First-principles data

Within TASK, defect complex of an oxygen vacancy and an added nitrogen atom near the a-HfO₂/a-InGaZn₄O₇ heterointerface (1.0 angstroms inside the HfO₂ (amorphous) from interface 1) (remark: one site in one model; includes a wider rearrangement of the stack; the same calculation in HSE06 missed its lab check) is found to have an ε(+5/+2) − E_VBM, a-InGaZn₄O₇ of 0.71 eV. Within TASK, interstitial Ga near the interface of amorphous Al2O3 on amorphous InGaZn4O7 (0.2 Å into the amorphous Al2O3 from interface 1, bonded to 4 O at charge +3, bonded to 3 O + 2 Zn at charge +1) (remark: one site in one model; a metastable level in HSE06; the same calculation in HSE06 missed its lab check) is found to have an ε(+2/+1) − E_VBM, a-InGaZn₄O₇ of 1.38 eV.